formula & symmetry & case & method & remark & result \\
\hline
Si & Fd-3m & interstitial He at the perfect 60° dislocation, Burgers vector 1/2⟨110⟩, line along ⟨110⟩, glide plane (111), core structure: glide set, with a 5/7 ring and its core atoms paired along the line, one defect per 15.4 Å of line & DFT (r2SCAN) & this method missed its lab check; the clean dislocation would itself be charged & defect–dislocation binding energy for q = 0, positive for attraction 0.80 eV \\
silicon carbide (SiC) & P6_3mc, no. 186 & Si-site Mo at the C core of the vacancy-type Frank partial dislocation, 4H polytype, b = 1/4[0001], line direction ⟨11-20⟩, fault plane (0001), lowest-energy core found, one defect every 12.3 Å along the line & DFT (r2SCAN) & this method missed its lab check in Si & defect–dislocation binding energy for q = 0, positive for attraction 2.35 eV; defect–dislocation binding energy for q = +1, positive for attraction 2.25 eV \\